[TASK on r²SCAN geometries] cubic SrTiO3 (Pm-3m) with Ce on 6.25% of the Ti sites (1.0×10²¹ cm⁻³), periodic array of neutral dopants, at the undoped r2SCAN lattice, no spin-orbit coupling (remark: not checked against measurements; forms that distort the whole host were lower): mean energy of the Ce f level in the conduction band (above the valence band edge) = 3.78 eV, bottom of the Ce f level in the conduction band (above the valence band edge) = 3.30 eV, top of the Ce f level in the conduction band (above the valence band edge) = 4.35 eV, filling of the Ce f level in the conduction band = 0.0 %, share on Ce of the Ce f level in the conduction band = 60 %
[LAK on r²SCAN geometries] amorphous InGaO_x (In/Ga = 1/2), In atom (bonded to 6 O; to 5 O without the defect; 3.37 Å from the defect) at an O vacancy (charge +2; the missing O was bonded to 3 Ga; nearest metals Ga at 2.1 Å, Ga at 2.4 Å, Ga at 2.5 Å, In at 3.2 Å and Ga at 3.3 Å) (remark: such values missed their lab check, which had only other elements; a learned potential made the glass): quadrupole coupling C_Q of ¹¹⁵In = -113 MHz
[LAK on r²SCAN geometries] amorphous Ga-Zn oxide (Ga:Zn = 1:1), Ga atom (bonded to 4 O; 3.87 Å from the defect) at interstitial H (charge -1; as H on metal; nearest metals Zn at 1.7 Å, Zn at 1.7 Å, Ga at 3.1 Å, Ga at 3.2 Å and Ga at 3.4 Å) (remark: such values missed their lab check; a learned potential made the glass; usually not the lowest form at this charge): quadrupole coupling C_Q of ⁷¹Ga = -11.3 MHz
[LDA] layered hexagonal (held flat) AlN with Y on 8.33% of the cation sites, with the dopants filling adjacent basal planes in turn, stress-free, Al44Y4N48 cell (remark: not checked against measurements): energy relative to the wurtzite phase = 182.3 meV per formula unit
[HSE06] monoclinic ZrO2, F–Al defect pair (F_i–Al_Zr), charge state -1, total spin 1/2, approximate point group C1 (remark: this charge is never the stable one): net spin on all the Al atoms = 0.00 electrons, net spin on all the F atoms = 0.00 electrons, net spin on all the O atoms = 1.04 electrons, net spin on all the Zr atoms = -0.04 electrons
[ωB97M-V/C-PCM//B3LYP-D4] SiF2-Si bond along an edge of a ten-atom silicon cage with H caps, as on Si(100), under aqueous H2O2/F⁻ oxidation, stepwise oxidation by 1 molar preassociated etchant with 3 added explicit waters (remark: this method missed its lab check): Gibbs energy of the reactant complex relative to the separated reactants (25 °C) = 11.9 kJ/mol, Gibbs energy of the first transition state relative to the separated reactants (Si-F forms, 25 °C) = 13.2 kJ/mol, Gibbs energy of the intermediate relative to the separated reactants (adduct, 25 °C) = -13.3 kJ/mol, Gibbs energy of the second transition state relative to the separated reactants (2 Si-O bonds form, Si-Si breaks, O-O breaks and 3 H transfers, 25 °C) = 48.4 kJ/mol, Gibbs energy of the product complex relative to the separated reactants (25 °C) = -538.3 kJ/mol
[r²SCAN+rVV10] clean Si(001)-2x1 with its in-plane lattice constant changed by −3.0%, neutral Ga atom on Si's site, 2.22 nm² simulation cell (remark: this method missed its lab check; may include the trapping of the dopant's carrier): segregation energy from the ninth atomic layer to the top atomic layer (negative if favourable) = -1.02 eV, segregation energy from the ninth atomic layer to the second atomic layer (negative if favourable) = -0.44 eV, segregation energy from the ninth atomic layer to the third atomic layer (between the dimer rows) (negative if favourable) = -0.23 eV, segregation energy from the ninth atomic layer to the third atomic layer (under a dimer row) (negative if favourable) = -0.48 eV, segregation energy from the ninth atomic layer to the fourth atomic layer (between the dimer rows) (negative if favourable) = -0.15 eV, segregation energy from the ninth atomic layer to the fourth atomic layer (under a dimer row) (negative if favourable) = -0.11 eV
[HSE06 on r²SCAN geometries] amorphous InZnO_x (In/Zn = 1/1), O atom (bonded to 2 In and 2 Zn at 2.00 to 2.17 Å), sample 7, generated by quenching, no defect introduced (remark: such values missed their lab check; a learned potential made the glass): quadrupole coupling C_Q of ¹⁷O = -2.67 MHz
[HISS] (V_O + N) near the interface of polar-oriented GaN with overlying SiO2, 0.7 Å into amorphous SiO2 from interface 1 (Ga face, (0001), of GaN) (remark: one site in one model; not checked against measurements): binding energy (positive if bound) relative to a free N atom (charge +1 before and after) = 4.29 eV, binding energy (positive if bound) relative to a free N atom (charge 0 before and after) = 5.08 eV, binding energy (positive if bound) relative to a free N atom (charge -1 before and after) = 6.49 eV, binding energy (positive if bound) relative to a free N atom (Fermi level at the VBM of GaN) = 1.79 eV, binding energy (positive if bound) relative to a free N atom (Fermi level at mid-gap of GaN) = 4.68 eV, binding energy (positive if bound) relative to a free N atom (Fermi level at the CBM of GaN) = 6.49 eV
[LAK on r²SCAN geometries] amorphous Ga-Zn oxide (Ga:Zn = 1:2), O atom (bonded to 2 Ga and 2 Zn; 2.85 Å from the defect) at an O vacancy holding two H (charge +2; as one H on metal and a hydroxyl; the missing O was bonded to 2 Ga and 1 Zn; nearest metals Ga at 1.9 Å, Ga at 1.9 Å, Ga at 2.9 Å, Zn at 3.0 Å and Zn at 3.3 Å) (remark: such values missed their lab check; a learned potential made the glass): quadrupole coupling C_Q of ¹⁷O = -1.62 MHz
[PBEsol] hydroxylated α-cristobalite SiO2(101) (single silanols, 4.9 OH/nm²), band of the symmetric C-H stretch of CH3 bonded to N (2 modes per cell) at the reacting site after the step O-SiMe3* + Sn(NMe2)4 → O-Sn(NMe2)3* + SiMe3(NMe2) (earlier: SiMe3(NMe2) binds at O-H and loses NMe2 as HNMe2), slab model with a cell area of 1.6 nm² (remark: such values missed their lab check in r2SCAN+rVV10; the product may have lower forms): harmonic wavenumber (intensity-weighted mean) = 2897 cm-1
[PBEsol ΔSCF on r²SCAN+rVV10 geometries] monoclinic HfO2(-111) hydroxylated to 2.3 bridged and 2.3 terminal OH groups/nm², O atom (bonded to H and Si, and to Hf of the surface; donating an H bond to O) of intact adsorbed SiMe3(OH), 0.76 nm⁻² coverage (remark: its lab check passed, but had no case like this): core-level O 1s binding energy (from the vacuum level of the adsorbate-free surface, calibrated to one measured line) = 537.11 eV, core-level O 1s binding-energy shift (relative to the substrate's own line) = 1.76 eV
[rev-vdW-DF2] acetylacetonate loss Rh(acac)(CO)2* → Rh(CO)2* + acac* over Rh(211) carrying a preadsorbed B layer of 11.2 per nm², 1.78 nm² cell, acac: acetylacetonate (remark: this method missed its lab check on clean surfaces' barriers; no saddle, and the path may rise further): energy of the proposed path's top relative to the gas-phase reactant = -2.55 eV
[HSE06] zinc-blende GaAs in F-43m, C on As's site next to a vacancy of As, net spin 1 μB at charge +1 and 0 μB at charge 0 (remark: one charge is never the lowest (negative U); other motions may carry the capture; one vibration describes it poorly; from an extrapolated curve; such barriers missed their lab check, and real ones can be far lower): Marcus capture barrier (electron capture at charge +1) = 0.11 eV
[r2SCAN] amorphous InZnO_x (In/Zn = 1/2), In atom (with a share of the trapped electrons; neighbours O at 2.10, 2.14 and 2.15 Å; nearest metal Zn at 2.64 Å; 2.72 Å from the defect) at interstitial H (charge -1; as a hydroxyl; nearest metals Zn at 2.2 Å, Zn at 2.4 Å, Zn at 2.5 Å, In at 2.7 Å and In at 2.7 Å) (remark: not checked against measurements; a learned potential made the glass; metals trap two of the electrons, and in HSE06 such forms are almost never as stable as charge +1; includes a lasting rearrangement of the glass; without the cell's charged background, about 0.2 eV higher per unit of positive charge; with the core hole its sign may differ): initial-state In 1s binding-energy shift (relative to its element's mean in the defect-free film) = 0.53 eV, initial-state In 1s binding-energy shift (relative to the same atom without the defect) = 0.25 eV
[harmonic transition-state theory on r²SCAN+rVV10//rev-vdW-DF2] Pt(PF3)2* fragmentation step giving Pt(PF3)* + PF3* on an Pt(111) slab (remark: the same calculation in rev-vdW-DF2 missed its lab check on barriers; the barrier may be far too high, as the top wasn't joined to the reactant; no saddle, as the path falls straight to the products): log10 of the forward rate constant in s⁻¹ (200 °C) = 9.6, log10 of the forward rate constant in s⁻¹ (300 °C) = 10.0, log10 of the forward rate constant in s⁻¹ (400 °C) = 10.3, log10 of the backward rate constant in s⁻¹ (300 °C, per site at unit coverages) = 8.4
[HSE06] zinc-blende GaP, vacancy–Si defect pair (V_P–Si_Ga), charge +1, spin 1/2, about Cs symmetry, nucleus: Ga with 4 P at 2.35 to 2.39 Å, 3.91 Å from the atom with the most spin, mean of 2 alike (remark: this charge is never the stable one): net spin on the atom (in its Voronoi cell) = 0.023 electrons, net s spin on the atom (in its PAW sphere) = 0.005 electrons, net p spin on the atom (in its PAW sphere) = 0.016 electrons, net d spin on the atom (in its PAW sphere) = 0.003 electrons
[HSE06] Ge-I, H–vacancy defect pair (H_i–V_Ge), at the measured lattice, charge 0, spin 1/2, about Cs symmetry, nucleus: Ge with 3 Ge at 2.46 to 2.48 Å and 1 H at 2.75 Å, with the most spin (remark: probably depends on the cell's size; sensitive to the k-mesh; rough, as it's sensitive to the k-mesh; the isotropic part lacks core polarization): principal ⁷³Ge hyperfine value (smallest in size) = -153 MHz, principal ⁷³Ge hyperfine value (middle in size) = -154 MHz, principal ⁷³Ge hyperfine value (largest in size) = -201 MHz
[r²SCAN+rVV10] m-phase HfO2 (P21/c) containing yttrium at 12.5% and molybdenum at 6.25% of all cations, stress-free, Hf26Y4Mo2O64 SQS supercell, one configuration (remark: not checked against measurements): calculated band gap (counting any defect levels) = 1.97 eV
[HSE06 ΔSCF on r²SCAN geometries] amorphous InGaZnO_x (In/Ga/Zn molar ratio 2/1/3), Ga atom (with a share of the trapped electrons; neighbours O at 1.88, 2.00, 2.08 and 2.13 Å; nearest metal In at 2.86 Å; 1.88 Å from the defect) at an O vacancy holding one H (charge -1; as H on metal; the missing O was bonded to 2 In and 1 Ga; nearest metals In at 1.9 Å, Ga at 1.9 Å, In at 2.4 Å, Zn at 2.6 Å and Zn at 3.3 Å) (remark: not checked against measurements; a learned potential made the glass; it may ionize in a larger cell; metals trap two of the electrons, and in HSE06 such forms are almost never as stable as charge +1; without the cell's charged background, about 0.2 eV higher per unit of positive charge): core-level Ga 2p binding-energy shift (relative to its element's mean in the defect-free film) = -0.60 eV
[RPBE//rev-vdW-DF2] C2 on Al/Ru-terminated RuAl(110) (remark: the same calculation in rev-vdW-DF2 missed its lab check): formation energy (against CH4(g) and H2(g)) = 3.91 eV
[r²SCAN+rVV10] reconstructed clean C54-TiSi2(001) after adsorption of 7.7 I per nm², in-plane supercell area: 1.57 nm2 (remark: a rebuilt layer, which a real surface needn't reach): mean Bader charge before the modification (lifted surface Ti bonded to 4 I of the added atoms) = 1.20 e, mean Bader charge after the modification (lifted surface Ti bonded to 4 I of the added atoms) = 1.54 e, mean length of the intact back bonds to Si before the modification (lifted surface Ti bonded to 4 I of the added atoms) = 2.591 Å, mean length of the intact back bonds to Si after the modification (lifted surface Ti bonded to 4 I of the added atoms) = 2.704 Å
[r²SCAN ΔSCF on r²SCAN+rVV10 geometries] Ru(0001), with a quarter layer of O in hcp hollows (2×2), surface Ru atom (bonded to 9 Ru, and to Cl of the adsorbate; 1.2 Å below the adsorbate-free surface's top heavy atom; one of 3 alike) beside reacted SiMeCl3 (split into CH3ClSi (on O and Ru) and 2 × Cl (on Ru)), coverage 0.99 per nm² (remark: its lab check passed, but had no case like this; other products may be lower): core-level Ru 3d5/2 binding energy (from the Fermi level, calibrated to one measured line) = 279.68 eV, core-level Ru 3d5/2 binding-energy shift (relative to the substrate's own line) = -0.31 eV, initial-state part of the Ru 3d5/2 shift (relative to the substrate's own line) = -0.23 eV, final-state (screening) part of the Ru 3d5/2 shift (relative to the substrate's own line) = -0.08 eV
[r²SCAN ΔSCF on r²SCAN+rVV10 geometries] hydroxylated (0001) slab of wurtzite ZnO (bridging OH: 5.6 nm⁻²), Ga atom (in CH4GaO; bonded to O and C, and to 2 O of the surface) of the adsorbed product of the step O-GaMe2* + H2O → O-GaMe(OH)* + CH4 (earlier: GaMe3 binds at O-H and loses Me as CH4), 0.92 nm⁻² coverage (remark: not checked against measurements; the slab has an unscreened polarization field; the product may have lower forms): core-level Ga 2p3/2 binding-energy shift (relative to Ga bonded to 3 C in gaseous GaMe3) = -2.88 eV, initial-state part of the Ga 2p3/2 shift (relative to Ga bonded to 3 C in gaseous GaMe3) = -1.96 eV, final-state (screening) part of the Ga 2p3/2 shift (relative to Ga bonded to 3 C in gaseous GaMe3) = -0.92 eV
[HSE06+D3(BJ)] Se vacancy with added F near the interface of h-BN on monolayer WSe2, within 1L WSe2, 1.6 Å away from interface no. 1 (remark: one site in one model; this method missed its lab check): isotropic W-183 hyperfine coupling of the atom with the most spin (charge state 0) = 12.4 MHz
[optB88-vdW//rev-vdW-DF2] reaction H2* → 2 H* on Si-terminated PtSi(011) (axes b < a < c) precovered with 15.8 Si per nm², periodic surface cell of 1.58 square nanometres (remark: the same calculation in rev-vdW-DF2 missed its lab check on clean surfaces' barriers; the search may have missed a lower arrangement of the layer): activation barrier from the adsorbed reactant = 0.69 eV, energy of the transition state relative to the gas-phase reactant = 0.60 eV
[harmonic transition-state theory on RPBE//rev-vdW-DF2] the reaction HCOOH* → COOH* + H* on Mo(110) precovered with 2.3 acac per nm², 1.75 nm² cell, acac: acetylacetonate (remark: the layer has a lower arrangement that the search missed; the saddle is mainly another motion than the bond's breaking; the reactant is unbound in this method, so this means little): log10 of the forward rate constant in s⁻¹ (200 °C) = 13.0, log10 of the forward rate constant in s⁻¹ (300 °C) = 13.1, log10 of the forward rate constant in s⁻¹ (400 °C) = 13.1
[rev-vdW-DF2] interstitial N in the Cu(100) subsurface, least tightly bound of 3 adsorbed N per cell (5.1 per nm²), incorporated at its most favorable site 2.15 to 4.3 Å into the slab, with the others kept on the surface: vibrational frequency of N in the fixed host (lowest of three modes) = 497 cm⁻¹, vibrational frequency of N in the fixed host (middle of three modes) = 515 cm⁻¹, vibrational frequency of N in the fixed host (highest of three modes) = 527 cm⁻¹
[RPBE on r²SCAN geometries] RuSi in Pm-3m, Ga on Si's site, rich limits set by the pure elements or spontaneous vacancies, ignoring other compounds (remark: not checked against measurements; may not be converged with the cell's size): solution energy (Ru-rich, Ga from bulk Ga) = -0.18 eV, solution energy (Si-rich, Ga from bulk Ga) = 0.29 eV
[PBEsol] F_i in a supercell of m-ZrO2(010) between TiN(001) electrode slabs with an added 5.5 O per nm², at a depth of 2.4 Å into the electrode from interface 1, 9.2×10¹³ cm⁻² (remark: one site in one model; the defect moves or rebonds away from this site): Bader charge of the F atom = -0.84 e
[optB88-vdW on rev-vdW-DF2 geometries] pristine (10-10) face of GaN, ordered monolayer of the sulfonic acid C18H38O3S (R-SO3H → RSO3* + H*, R = octadecyl, H* on a surface anion), 2.43 × 10¹⁴ molecules/cm², 2 per cell (remark: not checked against measurements): reaction energy per molecule (from the uncoated surface and the gas, negative if favourable) = -5.85 eV
[r²SCAN on HSE06 geometries] C in Fd-3m, Al on C's site next to a vacancy of C, charge -1, spin 1, about D3d symmetry, nucleus: C with 4 C at 1.51 to 1.55 Å, 1.51 Å from the atom with the most spin, mean of 12 alike: net spin on the atom (in its Voronoi cell) = 0.007 electrons